an adlayer of CN on Si-terminated Mo5Si3(110), 1.01 nm² cell by rev-vdW-DF2 (remark: the surface itself rearranges) => work function for an areal density of 9.9 adsorbates per nm² 8.02 eV, average Bader charge per adsorbate at a coverage of 9.9 nm⁻² -0.92 e, work function for an areal density of 10.9 adsorbates per nm² 7.76 eV, average Bader charge per adsorbate at a coverage of 10.9 nm⁻² -1.23 e
RhAl [Pm-3m], free-standing 1.2 nm diameter [110] nanowire, 36 atoms per repeat, as Al18Rh18 by PBEsol on rescaled r²SCAN geometries (remark: this method missed its lab check on elements' work functions) => workfunction ϕ 4.31 eV
CH3C adlayer on Al-terminated Al3Ti(110), 1.4 nm² cell by rev-vdW-DF2 (remark: the surface itself rearranges) => work function for an areal density of 5.7 adsorbates per nm² 3.80 eV, work function for an areal density of 7.1 adsorbates per nm² 3.70 eV
one Cu atom on a free-standing 1H-NbS2 monolayer with a top-bottom S vacancy pair at the closest possible separation, where it lands, in a periodic sheet of 46 atoms by rev-vdW-DF2 => work function on the side with the atom 5.95 eV
ZrN [Fm-3m], isolated 0.66 nm thick (111) slab, 5 atomic layers, both faces Zr-terminated by r²SCAN (remark: this method missed its lab check on elements' work functions; magnetic here, unlike the bulk, perhaps spuriously) => workfunction ϕ 4.14 eV
TiSi2 [Fddd], isolated 1.98 nm thick (111) slab, with a the shortest axis and c the longest, 32 atomic layers, both faces Si-terminated and cut 0.28 Å above the next Si layer by RPBE on rescaled r²SCAN geometries (remark: this method missed its lab check on elements' work functions; partly reconstructed from the ideal cut) => workfunction ϕ 4.88 eV
Mo (110), bare, inhibitor layer of trimethoxy(phenyl)silane (bound by SiPh(OMe)3 → SiC9H13O3* + ½ H2), 1.54 nm² cell, 0.7 molecules per nm² by r²SCAN+rVV10 => vacuum level relative to the Fermi level, E_vac − E_F 3.56 eV
adlayer of RhCp on Si-terminated MnP-type RhSi(011) (axes b < a < c), 1.58 nm² cell by rev-vdW-DF2 => work function for an areal density of 0.6 adsorbates per nm² 4.32 eV, average Bader charge per adsorbate at a coverage of 0.6 nm⁻² -0.23 e, work function for an areal density of 1.3 adsorbates per nm² 4.10 eV, average Bader charge per adsorbate at a coverage of 1.3 nm⁻² -0.28 e, work function for an areal density of 1.9 adsorbates per nm² 3.97 eV, average Bader charge per adsorbate at a coverage of 1.9 nm⁻² -0.30 e
TiN [Fm-3m], suspended 0.49 nm diameter [110]-oriented nanowire, 6 atoms per repeat, as Ti3N3 by RPBE on rescaled r²SCAN geometries (remark: this method missed its lab check on elements' work functions) => workfunction ϕ 3.49 eV
atomic I adlayer on Al-terminated RuAl(100), 1.07 nm² cell by rev-vdW-DF2 => work function for an areal density of 0.9 adsorbates per nm² 4.23 eV, average Bader charge per adsorbate at a coverage of 0.9 nm⁻² -0.78 e, work function for an areal density of 1.9 adsorbates per nm² 4.36 eV, average Bader charge per adsorbate at a coverage of 1.9 nm⁻² -0.74 e, work function for an areal density of 2.8 adsorbates per nm² 4.62 eV, average Bader charge per adsorbate at a coverage of 2.8 nm⁻² -0.73 e
pseudomorphic Pd on Mo(110), 2 monolayers by r²SCAN+rVV10 => electronic work function (EWF) 5.29 eV, nearest-neighbor distance from the first layer to substrate Mo 2.67 angstrom, average Bader charge of the first-layer atoms -0.26 e, absolute value of the Hirshfeld-projected spin moment per atom, top layer 0.00 Bohr magnetons, d-band center of the top layer relative to the Fermi level -1.66 eV
layer of adsorbed N atoms on Ni/Si-terminated NiSi(010) (lattice parameters b < a < c), 1.16 nm² cell by rev-vdW-DF2 (remark: the surface itself rearranges) => work function for an areal density of 13.9 adsorbates per nm² 5.51 eV, average Bader charge per adsorbate at a coverage of 13.9 nm⁻² -1.88 e